{"compound": "MgK₂Cl₄(100) slab", "space_group": "I4/mmm", "system": "film thickness 4.9 Å", "method": "PBEsol", "mean nearest-neighbor separation [Å]": 2.617, "extent of the slab's atomic coordinates along the surface normal [Å]": 3.276, "shortest interatomic distance [Å]": 2.396}
{"compound": "Zn₃S₂Se", "space_group": "R3m", "method": "LDA", "calculated energy gap [eV]": 1.72}
{"compound": "tetragonal diplatinum silicide", "system": "Fe substitutional on Pt, 1 in every 16 substituted", "method": "PBEsol", "a [Å]": 3.994, "unit-cell edge length c [Å]": 5.647, "average bond length at the dopant site (10 nearest neighbors) [Å]": 2.627, "per-atom volume change ΔV/V_0 [%]": -1.869}
{"compound": "AlGaInAs₃", "space_group": "P3m1", "method": "PBE", "remark": "doubtful: the gap is so narrow that the bands may be inverted", "reciprocal of the direction-averaged inverse hole effective mass [m₀]": 0.073}
{"compound": "Cu2InAlO4", "space_group": "R-3m", "system": "Ge substituting for Al, 1 in 4", "method": "MACE-MPA-0 (machine-learned potential)", "substitution energy E_sub [eV]": 3.84}
{"compound": "Al3PAs2", "space_group": "I-4m2", "system": "neutral As vacancy, 54-atom cell", "method": "RPBE", "remark": "doubtful: the moment doesn't fit the electron count, so bands are partly filled on this k-mesh", "net spin magnetization integrated over the cell [Bohr magnetons]": 0.556, "maximum spin magnetic moment on a single atom [Bohr magnetons]": 0.088}
{"compound": "SnZnAu₂Te₄", "space_group": "I-42m", "system": "In substitutional on Sn, 1 in every 4 substituted", "method": "optB88-vdW", "N(E) within ~0.4 eV of E_F [states/eV per atom]": 0.270}
{"compound": "theta-Al2O3", "space_group": "C2/m", "system": "(001) surface, 22.0 Å film", "method": "PBE", "surface energy per unit area [J m⁻²]": 1.41, "observed": "Al2O3 (phase not stated): mean surface energy 0.905 J/m² (polycrystal)"}